Crystal, Symmetry, Theory, Remark, Heat of formation [eV/atom], measured
ordered W0.5Mo0.5Ge0.5Si1.5, "P4mm, #99", PET-OMat-S (machine-learned potential), -, -0.30, -
NbWCSi, "P3m1, #156", WC, -, -0.19, -
BaSi4, "I4/mmm, #139", RPBE, -, -0.09, -
ordered HgTe0.25S0.75, "P-43m, #215", PET-OMAD-S (machine-learned potential), -, -0.15, -
ordered Cd0.5Hg0.5S, "P-4m2, #115", DFT (PBEsol), -, -0.39, -
MoTiN, "I4_1md, #109", PET-OMat-S (machine-learned potential), -, -0.86, -
ZnBeSeTe, "P3m1, #156", DFT (PBEsol), -, -0.52, -
InPS4, "I-4, #82", DFT (PBEsol), -, -0.39, -
CsCl-type PdCa, -, optB88-vdW, -, -0.76, -
TiNbMoRh, F-43m, DFT (r2SCAN), -, -0.44, -
SnAg2, "R-3m, #166", MACE-MPA-0 (machine-learned potential), -, 0.06, -
Ru3OsAl8, Immm, PET-OMAD-S (machine-learned potential), -, -0.62, -
rock salt hafnium monocarbide, -, DFT (PBEsol), -, -1.01, formation enthalpy = -226 kJ/mol (298 K)
InGa2PBi2, "I-4m2, #119", DFT (PBEsol), -, 0.03, -
Ti3Sb, "P6_3/mmc, #194", rev-vdW-DF2, doubtful: it includes the strain energy of another functional's geometry, -0.36, -
Heusler InPd2Sc, "Fm-3m, #225", PET-OMAD-S (machine-learned potential), -, -0.86, -
PtRuZrSi2, "I-4m2, #119", DFT (PBEsol), -, -0.92, -
ilmenite-type MgGeO3, R-3, DFT (PBEsol), -, -2.27, MgGeO3 (phase not stated): formation enthalpy = -1208.3 kJ/mol (298 K)
Cu2AlPt, "I-4m2, #119", DFT (PBE), -, -0.51, -
TaNbC, P3m1, AM05+SOC, doubtful: it includes the strain energy of another functional's geometry, -0.59, -
MoTiTaP3, "P3m1, #156", DFT (r2SCAN), -, -0.95, -
InBP2, "P3m1, #156", DFT (PBE), -, 0.17, -
half-Heusler SnPdHf, -, DFT (LDA), -, -0.80, -
Pb2SnLa, "P4/mmm, #123", PET-OMAD-S (machine-learned potential), -, -0.44, -
wurtzite Si0.5Ge0.5, "P6_3mc, #186", DFT (r2SCAN), -, 0.03, -
Ni2CaGe2, "I4/mmm, #139", DFT (LDA), -, -0.62, -
L10 NiCu, P4/mmm, DFT (PBE), -, 0.07, -
Sn2Ir3S2, "R-3m, #166", DFT (r2SCAN), -, -0.31, -
cubic perovskite caesium calcium bromide, -, SCAN, -, -2.36, -
CaAuBi, F-43m, DFT (PBEsol), -, -0.74, -
ZnTl2Y3, "P-3m1, #164", PET-OMAD-S (machine-learned potential), -, -0.43, -
IrNb, "P4/mmm, #123", DFT (PBE), -, -0.50, -